First-principles data

Formula & System & Functional & Quadrupole coupling eQVzz/h of ²⁵Mg [MHz] & Field-gradient asymmetry η & Net spin on the atom (in its Voronoi cell) [electrons] & Net s spin on the atom (in its PAW sphere) [electrons] & Net p spin on the atom (in its PAW sphere) [electrons] \\
\hline
MgO & pair made of an O vacancy defect and a Ga atom occupying a Mg lattice site, charge 0, spin 1/2, about C4v symmetry, nucleus: Mg with 6 O at 2.03 to 2.12 Å, 4.25 Å from the atom with the most spin, mean of 4 alike & HSE06 & -4.16 & 0.05 & 0.004 & 0.001 & 0.001 \\